Q: What does PBE give for the ordered HgSe$_{0.5}$Te$_{0.5}$ (11-20) surface (P3m1, no. 156) (6.9 Å thick layer)?
A: The electron affinity is 4.40 eV.

Q: What does HSE06@PBE give for an atomically thin sheet of Hf1 S1 Se1 (P3m1, no. 156) (2 monolayers)?
A: The electron affinity is 4.67 eV.

Experiment gives HfO2 (phase not stated) an electron affinity of 2.5 eV.
Q: What does HSE06@PBE give for the tetragonal hafnia (100) surface (3.6 Å thick layer)?
A: The electron affinity is 1.66 eV.

Task: estimate the PBEsol result for the H4 K2 Pt1 (100) surface (I4/mmm, no. 139) (11.3 Å thick layer).
Answer: electron affinity 2.40 eV

When PbS (Fm-3m) is measured, the electron affinity is 4.6 eV (300 K).
Q: What does HSE06 give for the (001) surface of rock-salt PbS (Fm-3m) (14.6 Å film)?
A: The electron affinity is 3.27 eV.

Q: What does PBE give for the (11-20) surface of TiSiC2 (R3m) (8.0 Å film)?
A: The electron affinity is 3.56 eV.

Q: What does HSE06@PBE give for the (100) surface of CsLiTeO4 (I-4) (15.1 Å film)?
A: The electron affinity is 3.71 eV.

Experimentally, AlAs (F-43m) has an electron affinity of 3.5 eV (approximate value).
Q: What does LAK give for the wurtzite aluminum arsenide (10-10) surface (6.9 Å thick layer)?
A: The electron affinity is 3.56 eV.

Task: estimate the HSE06@PBE result for a sheet of SnMgO2 (Aem2) (2 layers).
Answer: electron affinity 3.43 eV

In experiments on SnO2 (rutile, P42/mnm), the electron affinity is 4.5 eV (approximate, from conduction band minimum versus vacuum).
Q: What does HSE06@PBE give for the tetragonal rutile tin dioxide (100) surface (9.5 Å thick layer)?
A: The electron affinity is 6.35 eV.

Q: What does r2SCAN+rVV10 give for a sheet of CdI2 (R-3m) (2 layers)?
A: The electron affinity is 3.87 eV.

Task: estimate the RPBE result for the ordered Ga$_{0.5}$Al$_{0.5}$N (11-20) surface (P3m1, no. 156) (4.7 Å thick layer).
Answer: electron affinity 3.59 eV

Task: estimate the PBEsol result for the As3 Ga1 In2 (100) surface (I-4m2, no. 119) (8.4 Å thick layer).
Answer: electron affinity 4.05 eV

Q: What does PBE+D3(BJ) give for an atomically thin sheet of C1 Ge2 O2 (I-4m2, no. 119) (5 monolayers)?
A: The electron affinity is 5.98 eV.

In experiments on the (110) surface of GaSb (F-43m), the electron affinity is 4.06 eV (single crystal, (110) face, photoelectric threshold minus gap).
Task: estimate the TPSS result for the gallium antimonide (110) surface (13.2 Å thick layer).
Answer: electron affinity 4.05 eV

Q: What does PBE give for the (11-20) surface of CdZrCSe (P3m1) (4.0 Å film)?
A: The electron affinity is 2.98 eV.